{"formula": "Ba8LaYN10", "sg": "P4", "xc": "DFT (r2SCAN)", "mass per unit volume [g/cm3]": 5.759, "mean nearest-neighbor separation [angstrom]": 2.482, "lattice parameter along the a axis [angstrom]": 8.450, "lattice constant c [angstrom]": 5.921, "mean distance between the N site and its first-shell neighbors [angstrom]": 2.725}
{"formula": "MgIn2SiN4", "sg": "I-42m", "xc": "DFT (PBEsol)", "electron effective mass m* [m0]": 0.18}
{"formula": "V4CoNi3Si4", "sg": "Pmm2", "case": "pressurized to 4 GPa", "xc": "DFT (PBEsol)", "calculated VBM–CBM gap [eV]": 0.00}
{"formula": "MgSn5Te6", "sg": "C2/m", "xc": "hybrid DFT (HSE06)", "formation energy [eV/atom]": -0.38}
{"formula": "In2B3N4As", "sg": "Imm2", "case": "+4.5% biaxial strain in the (001) plane", "xc": "r²SCAN+D3(BJ)", "distance from In to its farthest first-shell neighbor [angstrom]": 2.224, "lattice strain Δd/d0 of the (001) planes [%]": -2.484}
{"formula": "ordered Cs0.75Na0.25Te", "sg": "Immm", "xc": "DFT (r2SCAN)", "average volume per atom [Å^3/atom]": 49.9}
{"formula": "Pb3SSe2", "sg": "P-3m1", "case": "+1.5% biaxial strain parallel to (0001)", "xc": "DFT (PBEsol)", "strain energy per atom [meV per atom]": 2.746, "mean biaxial stress (tension positive) [GPa]": 1.113}
{"formula": "cubic perovskite KMnCl3", "case": "-1% biaxial strain parallel to (111)", "xc": "MACE-MPA-0 (machine-learned potential)", "average volume per atom [Å^3/atom]": 25.4}